DFT results

* clean (0001) facet of Ru, reaction Si(OH)(OtBu)3 → C12H27O4Si* + H* (by O-H scission; Si(OH)(OtBu)3 = tris(tert-butoxy)(hydroxy)silane) at a full inhibitor layer of aniline (bound by aniline → C6H6N* + ½ H2; 1.9 per nm²), less one molecule per cell,, 1.57 nm² cell: rev-vdW-DF2//r2SCAN+rVV10 (remark: not checked against measurements; other bonds change too) E(adsorbed products) − E(separated reactants) -1.79 eV
* amorphous HfO2 surface bearing 6.7 OH groups per nm², reaction O-H* + HfCl4 → O-HfCl3* + HCl at a full inhibitor layer of methanethiol (bound by MeSH + OH* → CH3S* + H2O; 3.3 per nm²), less one molecule per cell,, 1.19 nm² cell: ωB97M-V//r2SCAN+rVV10 (remark: not checked against measurements; one patch of a glass that a learned potential made) reaction energy from the separated reactants to the separated products -0.61 eV